r²SCAN predicts that tetragonal YZrP$_2$ (yttrium zirconium phosphide) in P4/mmm has a ΔE$_f$ of -1.6 eV per atom.

BEEF-vdW, on RPBE's structures predicts that the (0001) surface plane of hexagonal Fe$_5$Si$_3$ (iron silicide) in P6$_3$/mcm has a ΔE$_{ads}$ of H* (DFT, BEEF-vdW) of -0.43 eV, a ΔE$_{ads}$ of N* (DFT, BEEF-vdW) of 0.15 eV and an E$_{ads}$(H) − E$_{ads}$(N) (BEEF-vdW) of -0.58 eV.

r²SCAN predicts that the (01-1) surface plane of triclinic Cd$_{27}$Be$_6$Ga$_2$S$_{35}$ (cadmium beryllium gallium sulfide) in P1 (remark: may be polar) has a γ$_{surf}$ of 0.6 J/m^2.

r²SCANh gives triclinic V$_5$Cr$_2$Al$_4$GaO$_{18}$ in P-1 a ΔE$_f$ of -2.9 eV per atom.

r²SCAN predicts that hexagonal Ti$_4$PbC$_3$ (titanium lead carbide) in P6$_3$/mmc has a ρ of 7.06 g/cm³, a decomposition energy (negative if stable) of 9 meV/atom, a cohesive energy of 6.40 eV per atom and a N(E$_F$) of 0.32 per eV per atom.

r²SCAN+rVV10 predicts that the (001) surface plane of tetragonal CuPd$_2$WTe$_4$ (copper palladium tungsten telluride) in P-42m has a WF of 4.3 eV.

GGA-PBEsol gives the (01-11) surface plane of quartz (SiO$_2$) in P3$_2$21 a γ$_{surf}$ of 1.1 J/m^2. Measurements on SiO2 (quartz, P3121) find a mean surface energy of 0.78 J/m² (powder).

r²SCAN gives interstitial H in BeGaAlO4 in Imma a binding energy (BE) of one additional H atom of -3.44 eV, a volume occupied by a single inserted H atom of 3.5 Å^3 and a H-induced change in net cell magnetic moment (one atom added) of 1 μ_B.

r²SCAN+U predicts that the (10-10) surface plane of bromellite (BeO) has an ionization potential of 7.3 eV.

r²SCAN+rVV10 gives monoclinic GaInCu$_2$Te$_2$Se$_2$ in C2 an elastic shear modulus of 25 GPa and a tensile modulus of 66 GPa.

HSE06 with spin-orbit coupling where it matters predicts that monoclinic ordered Ga$_{1.5}$Al$_{0.5}$O$_3$ in P2$_1$/m (carriers: electrons) has an electron effective mass of 0.32 m_0.

r²SCAN gives trigonal In$_2$Sc$_7$B$_{10}$Sb in P3m1 a ρ of 4.82 g/cm³, a decomposition energy (negative if stable) of 106 meV/atom, a cohesive energy of 5.63 eV per atom and a N(E$_F$) of 0.43 per eV per atom.

r²SCAN+rVV10 gives CsNbTe3 in C2221 a total magnetic moment per atom of 0.0 μ_B/atom.

MS2 gives tetragonal SrO$_2$ (strontium oxide) in I4/mmm a total magnetic moment per atom of 0.0 μ_B/atom.

r²SCAN predicts that a neutral Cu vacancy in U2CuAu3 in Fmmm (Cu-rich) has a ΔE$_f$ of 1.0 eV.

HSE gives monoclinic TaInO$_4$ a HSE06 minimum same-k energy spacing from the lowest conduction band to the next near the conduction band minimum (up to 5 eV) of 0.13 eV.